{"compound": "p(2×2)-O/Ir(111) (0.25 ML, fcc hollow)", "system": "surface O atom (bonded to Ir, and to C of the adsorbate; 0.8 Å above the adsorbate-free surface's top heavy atom) beside intact adsorbed C2H2, coverage 0.98 per nm²", "method": "PBEsol ΔSCF on r2SCAN+rVV10 geometries", "remark": "a bond of the surface opens", "O 1s core-level binding energy relative to EF (calibrated against one experimental peak) [eV]": 531.17}
{"compound": "gas-phase dissociation NbF5(NHMe2)⁻ → NbF4(NHMe2)⁻ + F", "method": "ωB97M-V//ωB97X-D3(BJ)", "remark": "not checked against measurements; a ground state's spin is unsure", "dissociation energy (T = 0 K) [eV]": 6.23}
{"compound": "V_O defect in amorphous In-La oxide, In/La = 5/1", "system": "mean over sites", "method": "HISS", "remark": "a learned potential made the glass; leaves out levels buried in the valence band, so may be too shallow; some of its traps are shallow in r2SCAN, and may ionise in a larger cell", "occupied Kohn–Sham defect level relative to the CBM, q = 0 [eV]": -1.44}
{"compound": "Ge(110) with one F on each top Ge atom", "system": "etch step (*Ge)(*GeF)2GeF + H(g) → (*GeF)2GeHF + *Ge• (H• breaking the Ge-Ge back bond), 1.36 nm² cell", "method": "r2SCAN+rVV10", "bond length of the newly formed Ge–H bond in the product state [Å]": 1.52}
{"compound": "interfacial N at coincident Mo(001)/TiN(001)", "system": "one solute atom per 0.79 nm², matched at 8:9 surface cells, rotated by 45°, TiN strained by -0.7% and -0.7%", "method": "GGA-PBEsol", "remark": "not checked against measurements; an idealized interface, with no sites tried inside the TiN; this functional has a lower form", "solute trapping energy at the most stable trap site relative to an interstitial site in bulk Mo, negative if trapped [eV]": -1.67}
{"compound": "table salt", "space_group": "Fm-3m", "system": "in shear on (111) along [11-2], other stresses relaxed", "method": "RPBE", "Cauchy shear stress at 1.4% shear strain [GPa]": 0.18, "Cauchy shear stress at 3.5% shear strain [GPa]": 0.44, "Cauchy shear stress at 7% shear strain [GPa]": 0.89, "Cauchy shear stress at 10.5% shear strain [GPa]": 1.31, "Cauchy shear stress at 14% shear strain [GPa]": 1.71, "Cauchy shear stress at 17.5% shear strain [GPa]": 2.07}
{"compound": "monoclinic HfO2", "space_group": "P21/c", "system": "Co on Hf's site, charge -2, 3 unpaired electrons", "method": "GGA-PBEsol", "distance between Co and its 7th closest O neighbour [Å]": 2.37, "Co–O stretching force constant for the 7th nearest O atom [eV/Å²]": -1.0}
{"compound": "elementary step Al(CH3)2Cl* → Al(CH3)2* + Cl* on NiAl(110) (Al/Ni termination) precovered with 3.7 cyclopentadienyl (Cp) per nm²", "system": "1.64 nm² cell", "method": "r2SCAN+rVV10//rev-vdW-DF2", "remark": "the same calculation in rev-vdW-DF2 missed its lab check on clean surfaces' barriers; only an estimate, as no saddle converged", "intrinsic activation energy of the surface step, from the adsorbed reactant [eV]": 1.45, "apparent activation energy relative to the gas-phase reactant [eV]": 0.64}
{"compound": "reaction [V(H2O)6]³⁺ + C2H4O7P2⁴⁻ = [V(C2H5O7P2)(OH)(H2O)3]⁻ + 2 H2O in water", "system": "ligand, in any protonation state: 1-hydroxyethane-1,1-diphosphonate", "method": "PBE0-D3(BJ)/SMD//B3LYP-D4 with no outer waters", "remark": "the same calculation in ωB97M-V/SMD missed its lab check; the method's mean absolute error on like measurements is 10.0 log units", "log10 of the complex formation constant at 25 °C": 54.2}
{"compound": "adsorbed Al monomer at a type-B step (triangular microfacet) on Au(111)", "method": "transition-state theory on RPBE with r2SCAN+rVV10's prefactor", "remark": "the same calculation in r2SCAN+rVV10 missed its lab check on barriers; the adatom is metastable, as it's lower once it enters or rearranges the surface; the prefactor is assumed, and may be tenfold off; only a scale, as the barrier is under 3 kT", "step-down rate per path via exchange with a step-edge atom at 25 °C [s⁻¹]": 3.3e+12, "step-down rate per path via exchange with a step-edge atom at 100 °C [s⁻¹]": 3.4e+12, "step-down rate per path via exchange with a step-edge atom at 250 °C [s⁻¹]": 3.4e+12, "step-down rate per path via exchange with a step-edge atom at 400 °C [s⁻¹]": 3.5e+12}
{"compound": "Ru", "space_group": "Fm-3m", "system": "under a constant hydrostatic pressure of 4 GPa, in shear on (111) along [11-2], other stresses relaxed, stress and strain counted from the hydrostatic state", "method": "r²SCAN", "Cauchy shear stress at 1.4% shear strain [GPa]": 2.19, "Cauchy shear stress at 3.5% shear strain [GPa]": 5.34, "Cauchy shear stress at 7% shear strain [GPa]": 10.8}
{"compound": "Nb-N bond-breaking reaction in wet etching of an oxidized niobium nitride surface (modeled as the cluster NbO(OH)2-NHNbO(OH)2) by aqueous H3PO4", "system": "3 further explicit waters, etchant at 1 mol/L, a path on which the metal first binds the new group", "method": "r2SCAN-D4/SMD//B3LYP-D4", "remark": "this method missed its lab check; includes the metal's uptake of water; the metal may hold too few waters; forms with a further bridge, which can be much lower, were left out", "free energy of the pre-reaction complex with respect to the isolated reactants at 25 °C [kJ mol⁻¹]": -74.1, "relative Gibbs energy of TS1 (Nb-O formation, 25 °C, separated reactants taken as zero) [kJ mol⁻¹]": -62.7, "Gibbs energy change at 25 °C from the separated reactants to the first intermediate (bond uncleaved, metal bearing a new group other than water) [kJ mol⁻¹]": -71.2, "Gibbs free energy of the second transition state (H transfer) relative to the separated reactants at 25 °C [kJ mol⁻¹]": -61.8, "Gibbs energy of the 2nd intermediate with respect to the infinitely separated reactants at 25 °C (bond retained, new group other than water coordinated to the metal) [kJ mol⁻¹]": -106.3, "free energy at 25 °C of the third activated complex (cleavage of the Nb-N bond) with the separated reactants taken as zero [kJ mol⁻¹]": -75.8}